Relaxed structures from a DFT study of interstitial H near the interface of Al2SiO5 on GaN(0001)

They can include metastable forms and reference structures, such as a clean host or a free molecule. Learned potentials proposed many of the starting structures, and made any amorphous part.

A periodic cell (Al30Ga75H5N75O76Si15, net moment 1 μB), relaxed in r2SCAN:
276
Lattice="11.4785 0 0 -0.4415 11.47 0 0.5053 -0.5656 23.5528" pbc="T T T"
N 3.582 0.914 0.028
N 7.226 8.597 0.045
N 0.982 10.122 0.041
N 0.466 1.652 0.073
N 2.693 3.951 0.079
N 8.069 5.537 0.075
N 10.268 7.828 0.053
N 9.371 10.859 0.083
Ga 8.443 0.695 0.538
Ga 5.378 1.49 0.498
Ga 7.56 3.731 0.586
Ga 4.507 4.503 0.576
Ga 1.404 5.28 0.623
Ga 9.867 5.99 0.615
Ga 6.689 6.815 0.631
Ga 3.627 7.515 0.558
Ga 5.837 9.819 0.583
Ga 2.805 10.546 0.606
Ga 2.243 2.184 0.7
Ga 10.694 2.991 0.685
Ga 0.57 8.316 0.655
Ga 8.928 9.066 0.729
Ga -0.341 11.366 0.732
N 8.462 0.678 2.505
N 5.394 1.445 2.477
N 7.59 3.737 2.538
N 4.509 4.491 2.546
N 3.61 7.552 2.539
N 5.84 9.876 2.539
N 2.288 2.187 2.621
N 10.685 2.974 2.618
N 1.417 5.287 2.574
N 9.82 6.03 2.571
N 6.718 6.806 2.586
N 0.554 8.325 2.587
N 8.94 9.093 2.644
N 2.751 10.613 2.562
N -0.354 11.372 2.646
Ga 6.705 0.183 3.189
Ga 3.644 0.922 3.204
Ga 8.902 2.461 3.198
Ga 5.825 3.223 3.185
Ga 2.747 3.996 3.198
Ga 11.137 4.765 3.232
Ga 8.041 5.524 3.2
Ga 4.943 6.28 3.181
Ga 1.875 7.054 3.236
Ga 10.267 7.808 3.24
Ga 7.15 8.589 3.221
Ga 4.074 9.333 3.189
Ga 0.996 10.107 3.245
Ga 9.344 10.889 3.246
Ga 0.525 1.693 3.269
N 5.832 3.23 5.145
N 4.946 6.291 5.139
N 6.716 0.183 5.15
N 3.635 0.936 5.163
N 0.533 1.698 5.213
N 8.916 2.463 5.155
N 2.743 3.996 5.157
N 11.137 4.763 5.177
N 8.046 5.526 5.159
N 1.866 7.061 5.181
N 10.262 7.83 5.187
N 7.154 8.597 5.174
N 4.073 9.35 5.152
N 0.983 10.121 5.193
N 9.358 10.894 5.192
Ga 11.568 -0.089 5.845
Ga 8.474 0.691 5.823
Ga 5.394 1.454 5.804
Ga 2.312 2.215 5.81
Ga 10.678 2.98 5.806
Ga 7.596 3.741 5.793
Ga 4.509 4.514 5.784
Ga 1.428 5.274 5.803
Ga 9.813 6.042 5.798
Ga 6.705 6.803 5.782
Ga 3.641 7.567 5.801
Ga 0.551 8.338 5.83
Ga 8.923 9.102 5.814
Ga 5.827 9.871 5.81
Ga 2.756 10.623 5.817
N 4.506 4.526 7.743
N 9.825 6.055 7.748
N 6.702 6.81 7.735
N 11.56 -0.087 7.819
N 8.482 0.695 7.785
N 5.39 1.465 7.763
N 2.306 2.22 7.78
N 10.679 2.988 7.764
N 7.603 3.746 7.759
N 1.428 5.283 7.755
N 3.642 7.57 7.75
N 0.563 8.355 7.785
N 8.93 9.109 7.772
N 5.824 9.881 7.774
N 2.75 10.63 7.78
Ga 8.045 5.555 8.333
Ga 6.714 0.198 8.409
Ga 3.633 0.937 8.408
Ga 0.525 1.717 8.383
Ga 8.926 2.474 8.418
Ga 5.82 3.258 8.378
Ga 2.752 4.018 8.39
Ga 11.145 4.772 8.371
Ga 4.947 6.298 8.415
Ga 1.889 7.064 8.396
Ga 10.271 7.842 8.386
Ga 7.157 8.589 8.377
Ga 4.06 9.337 8.427
Ga 1 10.134 8.446
Ga 9.337 10.882 8.455
N 5.814 3.28 10.338
N 11.159 4.772 10.335
N 8.066 5.586 10.272
N 1.902 7.064 10.337
N 10.306 7.842 10.339
N 7.156 8.589 10.315
N 6.709 0.221 10.374
N 3.625 0.947 10.383
N 0.509 1.724 10.354
N 8.931 2.491 10.411
N 2.745 4.03 10.362
N 4.947 6.29 10.385
N 4.051 9.316 10.381
N 1.009 10.158 10.455
N 9.314 10.889 10.46
Ga 11.546 -0.064 10.931
Ga 2.286 2.24 10.886
Ga 7.595 3.831 10.853
Ga 9.83 6.066 10.868
Ga 6.713 6.82 10.942
Ga 0.594 8.331 10.948
Ga 5.829 9.867 10.896
Ga 5.38 1.487 10.951
Ga 10.695 3.018 10.983
Ga 4.497 4.538 11.038
Ga 1.435 5.314 10.957
Ga 8.91 9.047 11.048
Ga 8.442 0.72 11.097
Ga 3.64 7.547 11.131
Ga 2.815 10.624 11.094
H 8.949 8.708 12.538
O 7.514 3.965 12.72
O 9.792 5.724 12.736
O 5.783 9.906 12.685
O 11.47 0.355 12.812
O 5.376 1.887 12.833
O 2.217 2.242 12.768
O 6.844 6.535 12.759
O 0.987 8.203 12.779
O 11.069 3.174 12.914
O 4.161 4.246 12.917
O 1.191 5.476 12.869
O 3.563 7.137 12.924
O 3.28 10.694 12.88
O 8.113 1.114 12.959
Al 6.987 2.447 13.378
H 10.74 11.146 13.443
Al 11.146 4.861 13.475
Al 8.196 5.539 13.53
Al 0.645 1.872 13.557
Al 3.81 2.338 13.613
Al 2.127 6.709 13.784
O 7.936 10.102 14.111
Si 0.551 8.857 14.195
Si 6.291 9.861 14.153
Si 4.275 4.839 14.444
Al 6.367 7.063 14.416
O 10.492 9.109 14.383
Si 2.843 10.923 14.39
O 1.37 10.217 14.467
Al 8.25 0.431 14.646
O 3.341 1.028 14.718
O 8.155 7.163 14.685
O 8.634 4.547 14.932
O 5.588 5.594 14.893
Al 8.871 8.776 14.885
O 5.788 8.58 14.951
O 6.519 -0.285 15.132
O 7.2 2.183 15.081
O 4.107 3.323 15.132
O 2.949 5.578 15.101
O 1.067 7.552 15.098
O 0.636 1.659 15.226
O 11.158 5.238 15.251
O 9.495 0.772 15.738
O 3.584 10.382 15.822
Si 9.73 4.77 16.02
Al 11.554 6.729 16.474
O 8.751 9.373 16.477
Al 0.991 0.767 16.602
Si 6.612 2.392 16.569
Al 5.604 -0.365 16.68
O 5.231 1.501 16.744
Al 3.531 2.397 16.689
O 10.112 3.383 16.818
O 1.799 3.501 16.853
O 0.745 10.528 16.868
Al 2.805 5.057 16.951
O 9.706 6.118 16.963
O 6.553 3.864 17.137
O 2.627 0.966 17.32
Al 9.441 1.531 17.27
O 1.464 6.156 17.421
Al 2.644 10.647 17.398
O 7.616 1.523 17.55
O 11.156 8.115 17.459
Al 0.273 3.234 17.627
O 3.981 3.856 17.747
O 3.887 6.587 17.676
O 6.72 6.741 17.697
O 6.534 10.153 17.752
O 11.323 1.389 17.921
Si 8.164 9.741 17.885
Si 0.393 9.399 17.995
Al 8.43 6.713 18.24
O 2.038 9.044 18.189
O 4.202 10.813 18.221
O 9.306 -0.254 18.419
Si 5.331 6.884 18.491
Al 2.414 7.307 18.456
Al 5.545 4.07 18.565
O 8.409 8.428 18.816
O 9.188 2.485 19.132
O 11.338 4.084 19.083
O 8.826 5.244 19.232
O 4.976 8.298 19.208
Al 5.429 10.05 19.224
O 11.253 10.194 19.219
Al 10.76 0.145 19.314
Al 7.528 1.701 19.401
O 5.387 5.575 19.523
O 6.22 2.837 19.62
Si 9.777 4.011 19.563
O 7.01 0.091 20.01
O 2.04 6.937 20.054
O 10.679 0.898 20.952
O 5.324 9.981 21.084
O 10.117 3.693 21.185
O 1.732 -0.399 21.3
O 7.752 2.043 21.268
O 1.43 2.545 21.296
O 2.308 4.716 21.304
O 9.36 7.299 21.281
O 6.335 7.495 21.339
O 8.015 9.843 21.325
O 4.63 2.662 21.391
O 11.676 5.97 21.434
O 0.223 8.612 21.446
O 2.911 9.008 21.365
Si 6.267 2.962 21.496
O 6.731 4.5 21.488
Al 5.672 5.869 21.503
Si 2.431 6.341 21.493
O 4.054 6.661 21.48
Si 6.721 10.771 21.492
Al 0.448 4.203 21.556
Al 4.591 8.419 21.577
Al 9.468 2.091 21.674
Al 7.911 8.13 21.702
Al 0.851 0.978 21.779
Al 3.055 3.202 21.786
Si 10.845 7.284 21.846
Si 1.503 9.563 21.822
H 4.034 0.343 22.56
H 8.518 4.979 22.607
H 9.878 10.222 22.617
N 7.166 -0.35 23.251
N 6.329 2.679 23.387
N 2.301 6.509 23.353
N 9.459 1.914 23.509
N 11.673 4.143 23.495
N 5.467 5.706 23.52
N 4.616 8.721 23.511

A periodic cell (Al30Ga75H5N75O76Si15, charge -1), relaxed in r2SCAN:
276
Lattice="11.4785 0 0 -0.4415 11.47 0 0.5053 -0.5656 23.5528" pbc="T T T"
N 3.573 0.912 0.025
N 7.216 8.599 0.019
N 0.972 10.119 0.048
N 0.454 1.654 0.066
N 2.685 3.949 0.066
N 8.059 5.536 0.072
N 10.262 7.828 0.057
N 9.361 10.86 0.078
Ga 8.432 0.693 0.531
Ga 5.367 1.492 0.496
Ga 3.612 7.517 0.528
Ga 7.546 3.731 0.577
Ga 4.5 4.499 0.562
Ga 1.392 5.278 0.6
Ga 9.864 5.985 0.596
Ga 6.68 6.82 0.609
Ga 5.824 9.81 0.559
Ga 2.801 10.538 0.589
Ga 2.233 2.182 0.684
Ga 10.687 2.995 0.671
Ga 0.564 8.312 0.653
Ga 8.913 9.062 0.711
Ga -0.349 11.367 0.722
N 8.459 0.67 2.499
N 5.39 1.438 2.476
N 7.586 3.73 2.532
N 4.507 4.482 2.538
N 3.606 7.546 2.526
N 5.837 9.869 2.526
N 2.285 2.18 2.608
N 10.683 2.969 2.607
N 1.414 5.28 2.559
N 9.818 6.023 2.558
N 6.717 6.8 2.571
N 0.551 8.319 2.585
N 8.937 9.087 2.63
N 2.749 10.606 2.551
N -0.357 11.367 2.637
Ga 6.702 0.173 3.182
Ga 3.64 0.913 3.196
Ga 8.901 2.454 3.187
Ga 5.823 3.216 3.179
Ga 2.743 3.989 3.184
Ga 11.136 4.76 3.219
Ga 8.04 5.518 3.187
Ga 4.94 6.275 3.163
Ga 1.874 7.045 3.225
Ga 10.263 7.802 3.228
Ga 7.147 8.583 3.208
Ga 4.071 9.326 3.176
Ga 0.995 10.101 3.236
Ga 9.342 10.881 3.237
Ga 0.523 1.688 3.259
N 6.721 0.173 5.14
N 8.92 2.449 5.139
N 5.836 3.216 5.135
N 2.744 3.984 5.139
N 8.051 5.512 5.144
N 4.949 6.279 5.121
N 4.075 9.342 5.139
N 3.639 0.922 5.151
N 0.537 1.687 5.199
N 11.141 4.752 5.16
N 1.868 7.051 5.169
N 10.265 7.819 5.172
N 7.158 8.587 5.158
N 0.988 10.111 5.18
N 9.361 10.882 5.177
Ga 11.572 -0.102 5.841
Ga 8.482 0.679 5.821
Ga 5.397 1.439 5.802
Ga 2.318 2.203 5.804
Ga 10.681 2.971 5.798
Ga 7.603 3.725 5.788
Ga 4.511 4.5 5.772
Ga 1.431 5.261 5.796
Ga 9.82 6.031 5.792
Ga 6.711 6.791 5.768
Ga 3.644 7.557 5.79
Ga 0.555 8.33 5.829
Ga 8.928 9.091 5.809
Ga 5.832 9.86 5.803
Ga 2.756 10.61 5.819
N 10.685 2.977 7.739
N 7.616 3.719 7.744
N 4.513 4.502 7.718
N 1.437 5.265 7.736
N 9.839 6.038 7.731
N 6.717 6.79 7.711
N 3.653 7.556 7.731
N 11.57 -0.104 7.793
N 8.502 0.678 7.771
N 5.399 1.443 7.752
N 2.324 2.201 7.756
N 0.573 8.345 7.774
N 8.943 9.091 7.754
N 5.838 9.868 7.754
N 2.756 10.61 7.774
Ga 8.061 5.529 8.322
Ga 6.736 0.184 8.408
Ga 3.641 0.916 8.418
Ga 0.535 1.703 8.374
Ga 8.947 2.452 8.433
Ga 5.83 3.24 8.373
Ga 2.757 4 8.391
Ga 11.156 4.752 8.382
Ga 4.957 6.275 8.391
Ga 1.896 7.047 8.392
Ga 10.283 7.825 8.391
Ga 7.17 8.572 8.368
Ga 4.075 9.322 8.424
Ga 0.998 10.127 8.474
Ga 9.358 10.862 8.47
N 8.084 5.547 10.247
N 0.528 1.722 10.286
N 5.829 3.257 10.318
N 2.754 4.011 10.345
N 11.171 4.754 10.326
N 4.964 6.253 10.335
N 1.918 7.043 10.313
N 10.32 7.82 10.329
N 7.165 8.563 10.292
N 6.742 0.209 10.354
N 3.64 0.915 10.387
N 8.957 2.46 10.413
N 4.082 9.298 10.369
N 9.332 10.846 10.435
N 1.008 10.149 10.456
Ga 5.402 1.46 10.943
Ga 2.277 2.215 10.886
Ga 7.614 3.794 10.859
Ga 9.842 6.045 10.873
Ga 6.729 6.786 10.899
Ga 5.857 9.853 10.899
Ga 10.734 2.983 11.028
Ga 4.505 4.512 11.03
Ga 1.444 5.298 10.983
Ga 0.607 8.317 10.97
Ga 11.548 -0.053 11.066
Ga 8.496 0.676 11.122
Ga 3.666 7.516 11.092
Ga 8.93 9.025 11.063
Ga 2.814 10.581 11.112
H 8.889 8.622 12.536
O 11.266 0.539 12.727
O 2.205 2.216 12.743
O 7.525 3.894 12.714
O 9.772 5.744 12.724
O 6.822 6.458 12.694
O 5.988 10.043 12.672
O 5.398 1.836 12.809
O 1.057 8.091 12.752
O 11.088 3.26 12.907
O 4.163 4.18 12.882
O 1.224 5.488 12.874
O 3.675 7.064 12.866
O 3.288 10.441 12.884
O 8.151 1.034 12.984
H 10.868 9.667 13.225
Al 7.012 2.365 13.389
Al 0.574 1.836 13.521
Al 11.153 4.927 13.503
Al 8.178 5.489 13.539
Al 3.797 2.265 13.581
Al 2.178 6.814 13.729
Si 0.38 8.91 14.057
Si 6.39 9.822 14.163
O 8.067 9.947 14.219
Al 6.26 7 14.313
Si 4.242 4.772 14.412
Si 2.794 10.812 14.363
O 1.286 10.243 14.485
Al 8.433 0.3 14.629
O 3.383 0.916 14.605
O 8.014 7.049 14.692
O 5.579 5.503 14.841
O 5.734 8.543 14.836
O 8.735 4.49 14.886
O 1.392 7.737 15.045
O 10.602 8.188 14.979
O 7.195 2.21 15.085
O 4.051 3.258 15.1
O 2.964 5.557 15.069
Al 8.879 8.536 15.077
O 6.64 -0.339 15.169
O 0.675 1.794 15.219
O 11.136 5.404 15.264
O 9.559 0.807 15.783
O 3.582 10.35 15.822
Si 9.723 4.905 16.032
Al 0.14 7.067 16.195
Al 0.949 0.81 16.547
Si 6.615 2.4 16.559
O 8.707 9.3 16.6
Al 5.589 -0.368 16.651
O 5.235 1.51 16.745
Al 3.515 2.458 16.71
O 10.138 3.513 16.867
O 1.811 3.56 16.924
Al 2.772 5.141 16.902
O 0.685 10.577 16.897
O 9.459 6.182 16.97
O 6.584 3.872 17.144
Al 9.462 1.737 17.213
O 2.608 1.002 17.254
O 1.403 6.233 17.293
Al 2.615 10.678 17.36
O 7.65 1.554 17.541
O 11.212 8.103 17.609
Al 0.287 3.325 17.677
O 4.01 3.929 17.7
O 3.812 6.651 17.712
O 6.608 6.76 17.757
O 6.485 10.132 17.803
O 11.288 1.454 17.916
Si 0.377 9.459 18.049
Si 8.111 9.717 17.995
O 2.029 9.123 18.227
O 4.167 10.854 18.21
Al 8.328 6.706 18.271
Al 2.265 7.343 18.397
O 9.238 -0.314 18.543
Al 5.557 4.109 18.544
Si 5.226 6.912 18.553
O 8.297 8.395 18.943
O 9.185 2.523 19.14
O 11.343 4.105 19.193
Al 5.359 10.086 19.238
Al 10.717 0.198 19.288
O 8.781 5.262 19.299
O 4.905 8.317 19.328
O 11.261 10.28 19.272
Al 7.53 1.703 19.378
O 6.227 2.862 19.614
Si 9.747 4.045 19.601
O 5.318 5.574 19.561
O 6.949 0.127 20.031
O 2.02 6.938 20.021
O 10.668 0.928 20.956
O 5.287 10.012 21.112
O 10.078 3.717 21.226
O 1.756 -0.384 21.333
O 7.747 2.05 21.266
O 1.431 2.541 21.281
O 2.296 4.716 21.285
O 9.357 7.291 21.301
O 6.318 7.484 21.343
O 7.985 9.866 21.339
O 4.624 2.655 21.384
O 2.884 8.986 21.373
Si 6.262 2.965 21.465
Al 0.438 4.204 21.489
O 6.716 4.504 21.499
Al 5.641 5.862 21.493
O 0.225 5.993 21.45
Si 2.391 6.347 21.465
O 4.02 6.655 21.495
Al 4.577 8.407 21.5
O 0.2 8.634 21.454
Si 6.689 10.791 21.495
Al 7.898 8.139 21.645
Al 9.457 2.101 21.678
Al 0.84 0.981 21.765
Al 3.049 3.206 21.768
Si 10.842 7.295 21.849
Si 1.492 9.568 21.826
H 4.029 0.341 22.557
H 8.508 4.973 22.604
H 9.866 10.226 22.611
N 7.153 -0.344 23.263
N 6.319 2.676 23.384
N 2.284 6.505 23.353
N 9.445 1.912 23.515
N 11.666 4.14 23.471
N 5.455 5.702 23.52
N 4.606 8.718 23.489

A periodic cell (Al30Ga75H5N75O76Si15, charge +1), relaxed in r2SCAN:
276
Lattice="11.4785 0 0 -0.4415 11.47 0 0.5053 -0.5656 23.5528" pbc="T T T"
N 3.592 0.93 0.03
N 0.997 10.142 0.033
N 0.475 1.669 0.065
N 2.702 3.971 0.083
N 8.076 5.556 0.075
N 10.287 7.852 0.059
N 7.242 8.606 0.057
N 9.385 10.875 0.081
Ga 8.468 0.731 0.506
Ga 5.388 1.498 0.498
Ga 3.636 7.538 0.542
Ga 7.579 3.736 0.551
Ga 4.51 4.523 0.585
Ga 1.423 5.304 0.631
Ga 9.877 6.011 0.61
Ga 6.696 6.826 0.631
Ga 5.851 9.833 0.573
Ga 2.816 10.563 0.595
Ga 2.249 2.2 0.69
Ga 10.692 3.01 0.65
Ga 0.589 8.337 0.654
Ga 8.942 9.085 0.729
Ga -0.328 11.384 0.719
N 8.467 0.691 2.486
N 5.393 1.447 2.479
N 7.594 3.741 2.517
N 3.612 7.562 2.537
N 5.842 9.882 2.535
N 2.289 2.195 2.616
N 10.685 2.981 2.596
N 4.507 4.5 2.554
N 1.424 5.297 2.583
N 9.82 6.041 2.568
N 6.717 6.81 2.586
N 0.558 8.335 2.588
N 8.943 9.101 2.644
N 2.752 10.62 2.557
N -0.35 11.38 2.637
Ga 6.709 0.188 3.171
Ga 3.64 0.926 3.196
Ga 0.524 1.702 3.248
Ga 8.905 2.47 3.177
Ga 5.828 3.229 3.163
Ga 2.747 3.999 3.195
Ga 11.137 4.769 3.212
Ga 8.04 5.526 3.181
Ga 4.94 6.289 3.175
Ga 1.879 7.064 3.232
Ga 10.27 7.817 3.23
Ga 7.15 8.593 3.207
Ga 4.073 9.341 3.178
Ga 0.998 10.117 3.236
Ga 9.345 10.9 3.226
N 6.705 0.18 5.136
N 8.909 2.463 5.137
N 5.82 3.228 5.125
N 8.033 5.522 5.141
N 4.934 6.287 5.136
N 4.059 9.349 5.145
N 3.619 0.93 5.159
N 0.525 1.695 5.197
N 2.733 3.987 5.156
N 11.13 4.758 5.16
N 1.858 7.062 5.181
N 10.256 7.827 5.178
N 7.141 8.592 5.161
N 0.976 10.121 5.187
N 9.35 10.891 5.174
Ga 11.559 -0.091 5.824
Ga 8.465 0.688 5.793
Ga 5.38 1.454 5.778
Ga 2.298 2.208 5.806
Ga 10.672 2.976 5.783
Ga 7.581 3.736 5.766
Ga 4.5 4.507 5.772
Ga 1.419 5.269 5.786
Ga 9.801 6.034 5.77
Ga 6.694 6.797 5.766
Ga 3.633 7.566 5.795
Ga 0.543 8.34 5.821
Ga 8.909 9.098 5.787
Ga 5.814 9.865 5.791
Ga 2.744 10.616 5.815
N 5.361 1.458 7.733
N 10.671 2.973 7.741
N 7.571 3.73 7.727
N 4.486 4.504 7.732
N 1.415 5.268 7.736
N 9.803 6.033 7.715
N 6.682 6.791 7.721
N 3.63 7.56 7.746
N 8.903 9.09 7.744
N 11.542 -0.1 7.797
N 8.466 0.682 7.751
N 2.281 2.2 7.784
N 0.547 8.353 7.779
N 5.799 9.864 7.753
N 2.728 10.611 7.787
Ga 11.129 4.762 8.34
Ga 8.025 5.53 8.31
Ga 10.246 7.819 8.345
Ga 6.685 0.189 8.353
Ga 3.619 0.92 8.4
Ga 0.498 1.693 8.383
Ga 8.905 2.472 8.362
Ga 5.797 3.238 8.374
Ga 2.733 4.003 8.381
Ga 4.926 6.274 8.403
Ga 1.873 7.049 8.372
Ga 7.129 8.572 8.355
Ga 4.043 9.323 8.433
Ga 9.32 10.86 8.411
Ga 0.97 10.134 8.456
N 8.039 5.54 10.244
N 6.666 0.214 10.292
N 8.907 2.486 10.331
N 5.78 3.242 10.34
N 11.136 4.761 10.296
N 1.877 7.04 10.305
N 10.27 7.81 10.283
N 7.11 8.556 10.297
N 3.605 0.915 10.376
N 0.469 1.687 10.369
N 2.716 4 10.359
N 4.913 6.245 10.371
N 4.028 9.296 10.405
N 9.27 10.85 10.401
N 0.953 10.168 10.486
Ga 9.797 6.042 10.845
Ga 8.402 0.711 10.937
Ga 2.262 2.205 10.854
Ga 10.654 3.016 10.931
Ga 7.563 3.79 10.862
Ga 1.404 5.294 10.938
Ga 6.688 6.772 10.905
Ga 0.55 8.307 10.895
Ga 5.815 9.863 10.897
Ga 11.448 -0.083 11.014
Ga 5.356 1.449 10.967
Ga 8.875 9.004 10.995
Ga 4.469 4.494 11.054
Ga 3.608 7.507 11.11
Ga 2.781 10.602 11.108
H 8.972 8.643 12.476
O 5.954 10.242 12.633
O 2.186 2.088 12.742
O 7.516 3.82 12.718
O 9.763 5.686 12.698
O 6.821 6.417 12.7
O 0.931 8.127 12.683
O 8.276 1.067 12.826
O 11.031 3.169 12.847
O 11.021 0.364 12.906
O 5.365 1.752 12.877
O 4.126 4.116 12.941
O 1.188 5.394 12.851
O 3.566 7.076 12.902
O 3.295 10.712 12.904
Al 0.544 1.801 13.393
Al 7.047 2.251 13.42
Al 11.11 4.841 13.472
Al 8.17 5.422 13.519
Al 3.766 2.18 13.645
Al 9.425 0.155 13.832
Al 2.19 6.546 13.793
O 8.123 10.075 14.017
Si 0.531 8.694 14.124
Si 6.429 10.041 14.115
Al 6.332 7.025 14.317
O 10.479 8.803 14.413
O 1.349 10.045 14.427
Si 2.805 10.758 14.411
Si 4.31 4.688 14.469
O 8.105 7.02 14.654
O 5.934 8.633 14.713
O 2.965 0.881 14.787
O 8.783 4.479 14.88
O 5.586 5.536 14.857
Al 8.836 8.605 14.857
O 1.16 7.435 15.015
O 6.515 -0.263 15.147
O 0.493 1.719 15.128
O 7.192 2.388 15.087
O 2.983 5.441 15.115
O 4.118 3.158 15.161
H 10.742 1.26 15.309
O 11.224 5.209 15.251
O 9.762 0.836 15.453
O 3.609 10.368 15.827
Si 9.803 4.739 16.032
Al 1.598 0.915 16.167
Al 0.114 6.743 16.415
O 8.701 9.326 16.388
Si 6.775 2.458 16.586
Al 5.73 -0.359 16.681
O 5.408 1.539 16.846
O 10.142 3.349 16.847
O 0.931 10.74 16.806
Al 3.812 2.465 16.889
O 1.818 3.463 16.945
O 9.758 6.118 16.95
Al 2.793 5.054 16.98
Al 9.566 1.368 17.157
O 6.683 3.912 17.219
O 11.243 8.263 17.206
O 2.866 1.064 17.392
O 1.478 6.191 17.417
Al 2.764 10.688 17.447
O 7.829 1.59 17.538
Al 0.281 3.168 17.727
O 3.912 6.641 17.678
O 6.739 6.784 17.701
O 4.081 3.971 17.778
Si 0.474 9.521 17.821
Si 8.22 9.713 17.826
O 6.606 10.144 17.753
O 11.287 1.415 17.94
O 2.087 9.093 18.114
O 9.422 -0.276 18.249
Al 8.458 6.722 18.215
O 4.315 10.835 18.224
Al 2.433 7.358 18.433
Si 5.35 6.93 18.5
Al 5.663 4.144 18.614
O 8.511 8.432 18.778
O 11.345 4.113 19.135
O 11.329 10.21 19.102
Al 10.85 0.169 19.24
O 8.842 5.298 19.248
O 5.019 8.337 19.24
Al 5.525 10.071 19.236
Al 7.559 1.73 19.416
O 9.177 2.55 19.433
O 5.427 5.634 19.548
O 6.215 2.82 19.619
Si 9.792 4.087 19.646
O 7.133 0.071 19.975
O 2.078 6.985 20.032
O 10.703 0.897 20.906
O 5.37 10.029 21.09
O 1.742 -0.365 21.285
O 7.68 1.991 21.34
O 1.431 2.575 21.308
O 10.146 3.816 21.275
O 2.344 4.735 21.293
O 9.392 7.285 21.297
O 8.056 9.837 21.345
O 4.622 2.611 21.406
O 6.356 7.511 21.358
O 0.227 8.661 21.441
O 2.934 9.061 21.353
Al 9.459 2.142 21.541
Si 6.248 2.94 21.532
O 6.691 4.486 21.489
Al 5.669 5.891 21.514
O 0.311 6.039 21.466
Si 2.416 6.366 21.481
O 4.052 6.697 21.491
Si 6.779 10.793 21.498
Al 0.479 4.239 21.576
Al 4.61 8.453 21.555
Al 7.94 8.126 21.718
Al 0.843 1 21.766
Al 3.065 3.213 21.789
Si 1.52 9.6 21.808
Si 10.88 7.322 21.854
H 4.046 0.363 22.562
H 8.541 5.006 22.607
H 9.894 10.233 22.615
N 7.192 -0.338 23.26
N 9.475 1.938 23.433
N 6.32 2.697 23.418
N 2.32 6.529 23.366
N 11.698 4.176 23.513
N 5.475 5.722 23.529
N 4.631 8.745 23.504
